Calculated properties

Hf2AlN MAX phase in No. 194, dilute P impurity by r2SCAN → heat of solution of P on N's site -0.75 eV, heat of solution of P on N's site at saturation 1.88 eV, change of volume by one atom of P on N's site 13.0 Å³